Computed values

r2SCAN with HSE06 band edges gives a Ti-on-Y substitution (Ti_{Y}) in rhombohedral YOF (space group R-3m) (remark: this method missed its lab check on levels) a zero-phonon transition energy for hole capture by the q = 0 defect of 4.26 eV, a Franck–Condon shift for hole capture at charge 0 of 1.38 eV, a mean energy of the phonons coupled to hole capture by a centre of charge 0 of 65 meV, a lower-bound Huang-Rhys factor for capture of a hole by the defect with charge 0 of 21.3, a classical barrier height Eb for nonradiative h⁺ capture at q = 0 of 1.51 eV and an emission bandwidth at 300 K for hole capture by a center of charge 0 of 0.76 eV. HSE gives a Pd-on-Si substitution (Pd_{Si}) in alpha-quartz SiO2 (space group P3221) a ZPL energy for electron capture by the 0 charge state of 5.11 eV, a structural relaxation energy after a defect of charge 0 captures an electron of 1.07 eV, an average phonon energy for electron capture in charge state 0 of 102 meV, a classical activation energy for non-radiative electron capture by a centre of charge 0 of 3.81 eV, an emission maximum assuming radiative electron capture by a center of charge 0 of 4.04 eV and a spectral width of the emission at T = 300 K (e⁻ capture, initial q = 0) of 0.79 eV. DD-RSH-CAM predicts that a P-on-Ti substitution (P_{Ti}) in tetragonal PbTiO3 (space group P4mm) (remark: this method missed its lab check on levels) has a zero-phonon transition energy for hole capture by the q = 0 defect of 2.72 eV, a Franck–Condon shift for hole capture at charge 0 of 1.19 eV, a mean energy of the phonons coupled to hole capture by a centre of charge 0 of 75 meV, a lower-bound Huang-Rhys factor for capture of a hole by the defect with charge 0 of 15.9, a classical barrier height Eb for nonradiative h⁺ capture at q = 0 of 0.49 eV and a peak emission energy Eem for hole capture at charge 0 (if radiative) of 1.53 eV. HSE gives a Sb-on-Al substitution (Sb_{Al}) in AlAs a ZPL energy for electron capture by the +2 charge state of 1.13 eV, a structural relaxation energy after a defect of charge +2 captures an electron of 0.27 eV, an average phonon energy for electron capture in charge state +2 of 32 meV, a Huang–Rhys factor S (lower bound, electron capture, q = +2) of 8.4, a classical activation energy for non-radiative electron capture by a centre of charge +2 of 0.70 eV and an emission maximum assuming radiative electron capture by a center of charge +2 of 0.86 eV. r2SCAN with HSE06 band edges gives a Ga-on-Ta substitution (Ga_{Ta}) in B-Ta2O5 a ZPL energy for electron capture by the -1 charge state of 3.51 eV, a structural relaxation energy after a defect of charge -1 captures an electron of 1.48 eV, an average phonon energy for electron capture in charge state -1 of 52 meV, a Huang–Rhys factor S (lower bound, electron capture, q = -1) of 28.2, a classical activation energy for non-radiative electron capture by a centre of charge -1 of 0.70 eV and a spectral width of the emission at T = 300 K (e⁻ capture, initial q = -1) of 0.75 eV. HSE predicts that a Cr-on-Ga substitution (Cr_{Ga}) in ZnInGaO4 (space group R3m) (remark: this method missed its lab check on levels) has a zero-phonon transition energy for hole capture by the q = 0 defect of 1.59 eV, a Franck–Condon shift for hole capture at charge 0 of 1.21 eV, a mean energy of the phonons coupled to hole capture by a centre of charge 0 of 71 meV, a lower-bound Huang-Rhys factor for capture of a hole by the defect with charge 0 of 17.0 and a classical barrier height Eb for nonradiative h⁺ capture at q = 0 of 0.03 eV. r2SCAN+rVV10 with HSE06 band edges predicts that a Ru interstitial (Ru_{i}) in GaSb (remark: an unsure finite-size correction; a lower state may be missing; the guest may have taken a host atom's site) has a ZPL energy for electron capture by the +1 charge state of 0.65 eV, a structural relaxation energy after a defect of charge +1 captures an electron of 0.16 eV and a spectral width of the emission at T = 300 K (e⁻ capture, initial q = +1) of 0.22 eV. HSE predicts that a Cr-on-Ga substitution (Cr_{Ga}) in monoclinic Ga2O3 (Wyckoff position 4i, 6-fold coordinated by O, average bond length 2.00 Å) (remark: this method missed its lab check on levels) has a ZPL energy for electron capture by the +1 charge state of 3.01 eV, a structural relaxation energy after a defect of charge +1 captures an electron of 0.98 eV, an average phonon energy for electron capture in charge state +1 of 86 meV, a Huang–Rhys factor S (lower bound, electron capture, q = +1) of 11.5, a classical activation energy for non-radiative electron capture by a centre of charge +1 of 1.04 eV and an emission maximum assuming radiative electron capture by a center of charge +1 of 2.02 eV. HSE gives an As interstitial (As_{i}) in trigonal Te (remark: an unsure finite-size correction; a lower state may be missing; a charge may not be stable; this method missed its lab check on levels) a zero-phonon transition energy for hole capture by the q = 0 defect of 0.36 eV, a Franck–Condon shift for hole capture at charge 0 of 0.24 eV, a mean energy of the phonons coupled to hole capture by a centre of charge 0 of 9 meV, a lower-bound Huang-Rhys factor for capture of a hole by the defect with charge 0 of 27.6 and a classical barrier height Eb for nonradiative h⁺ capture at q = 0 of 0.02 eV. r2SCAN with HSE06 band edges predicts that a substitutional Ba dopant (Ba_{Si}) in Si (remark: not converged with the cell's size) has a ZPL energy for electron capture by the +1 charge state of 0.60 eV. HSE gives Al on Si's site in Si2ON2 (space group Cmc21) (remark: a lower state may be missing; not checked against measurements) a ZPL energy for electron capture by the 0 charge state of 5.85 eV, a structural relaxation energy after a defect of charge 0 captures an electron of 1.07 eV, an average phonon energy for electron capture in charge state 0 of 95 meV, a Huang–Rhys factor S (lower bound, electron capture, q = 0) of 11.3, a classical activation energy for non-radiative electron capture by a centre of charge 0 of 5.30 eV and an emission maximum assuming radiative electron capture by a center of charge 0 of 4.77 eV. r2SCAN with HSE06 band edges gives interstitial P in 4H-SiC (space group P63mc) (remark: a lower state may be missing; an unsure finite-size correction) a ZPL energy for electron capture by the +3 charge state of 1.72 eV, a structural relaxation energy after a defect of charge +3 captures an electron of 0.74 eV and a spectral width of the emission at T = 300 K (e⁻ capture, initial q = +3) of 0.49 eV.